Calculated properties

Compound & Case & Method & Remark & ¹¹⁵In isotropic hyperfine coupling constant [MHz] & Weakest principal hyperfine coupling to the indium-115 nucleus [MHz] & Second-strongest principal hyperfine coupling to the indium-115 nucleus [MHz] & Largest-magnitude principal value of the ¹¹⁵In hyperfine tensor [MHz] \\
\hline
amorphous InGaZnO$_{4}$ quenched at 270 K/ps & In atom (neighbours O at 2.03, 2.03, 2.09 and 2.41 Å; nearest metal In at 2.83 Å; 3.02 Å from the defect) at an O vacancy holding one H (charge 0; as H on metal; the missing O was bonded to 1 In, 1 Ga and 1 Zn; nearest metals Zn at 1.4 Å, Ga at 2.0 Å, In at 3.0 Å, In at 3.2 Å and Ga at 3.3 Å) & HSE06 on r2SCAN geometries & not checked against measurements; a learned potential made the glass; it may ionize in a larger cell; this method's Ga and In couplings were 30 to 70% too small in two measured radicals; the isotropic part lacks core polarization; this form is never the stable one in HSE06 & 1371 & 1312 & 1319 & 1481 \\